Calculated properties

HSE06 run on BeAg2I4 (I-42m) finished: energy of formation = -0.6 eV/atom
r2SCAN run on MgGa2Se2Te2 (P1), neutral V(Te) center (site 2 of 2), 35-atom cell, chemical potentials of the pure elements finished: defect formation energy = 2.4 eV